Calculated properties

r²SCAN gives a (0001) slab of hexagonal UPt3 (9.9 Å film) (remark: doubtful) a γ_surf of 1.38 J m-2.

MACE-MPA-0 (machine-learned potential) gives Pb4SnSe2Te3 (space group I4mm, No. 107) a cell volume per atom of 33.0 Å³/atom.